Calculated properties

the reaction Mo((CH₃)₃CN)2(N(CH₃)₂)2* → Mo((CH₃)₃CN)(N(CH₃)₂)2* + (CH₃)₃CN* on Mo(321) precovered with 7.8 H per nm² (A = 1.67 nm²) was studied in RPBE//rev-vdW-DF2, where its Ea,app (from the gas-phase reactant) equals 0.24 eV. Within RPBE//rev-vdW-DF2, the conversion of surface-bound CH₃CH₂OH to surface-bound CH₃CH₂O and one H adatom on Ru(0001) with acac preadsorbed at an areal density of 2.5 nm⁻² (1.59 nm² cell, acac: acetylacetonate) (remark: the barrier may be too high, as the path starts above the reactants' lowest state; any barrier to entering the layer is left out) is found to have an Ea,app (from the gas-phase reactant) of 1.00 eV. the dissociation of adsorbed N₂H₄ into NH₂NH* and H* on Rh(111) bearing 1.3 hexafluoroacetylacetonate per nm² (1.57 nm² cell, hfac: hexafluoroacetylacetonate) was studied in r2SCAN+rVV10//rev-vdW-DF2 (remark: the same calculation in rev-vdW-DF2 missed its lab check on clean surfaces' barriers; any barrier to entering the layer is left out; the slab's lower magnetic state isn't used), where its Ea,app (from the gas-phase reactant) equals -1.22 eV. Within optB88-vdW//rev-vdW-DF2, the reaction Ir(MeCp)(chd)* → Ir(cyclo[C(CH2)CHCHCHCH])(chd)* + H* on Ir(211) precovered with 7.7 NH per nm² (1.82 nm² cell, chd: 1,3-cyclohexadiene) (remark: the same calculation in rev-vdW-DF2 missed its lab check on clean surfaces' barriers) is found to have an Ea,app (from the gas-phase reactant) of -0.76 eV.